First-principles data

Compound, Symmetry, Method, L* value, CIELAB a*, CIELAB b*, Chroma C*
TiNb4Tc5 intermetallic, P4/mmm, r2SCAN, 83, 3, 4, 5
La8Bi4SbTe3, R-3m, r2SCAN+rVV10, 66, 0.00, -1, 1
lanthanum antimonide La3Sb, Pm-3m, r2SCAN+rVV10, 84, -2, 21, 21
dysprosium ruthenium boride Dy2RuB6, Pbam, r2SCAN, 75, -1, 2, 2
TbGa2 intermetallic, P6/mmm, r2SCAN, 73, -1, 1, 1
Cu5Zn3 intermetallic, P4/mmm, r2SCAN, 95, -5, 34, 34
DyPdZn intermetallic, P-62m, r2SCAN, 77, 6, 4, 7
rock-salt VC, -, r2SCAN, 81, -9, 3, 10
Ag2Au5Al intermetallic, Pbam, r2SCAN, 88, -1, 10, 10
LaNi2Sn2 intermetallic, I4/mmm, r2SCAN, 70, -3, 6, 7
BaMgSn6, P4/mmm, r2SCAN, 82, -2, 2, 3
CuAu8Sn2 intermetallic, Immm, r2SCAN, 87, 0.00, 5, 5
Ho3WB7, Cmcm, r2SCAN, 71, -1, 1, 1
BaSr2In9 intermetallic, R-3m, r2SCAN, 87, 0.00, 3, 3
WPt5Cu2, I4/mmm, r2SCAN, 83, 0.00, 0.00, 0.00
Ti2Nb2Mo3 intermetallic, C2/m, r2SCAN, 81, 1, 2, 2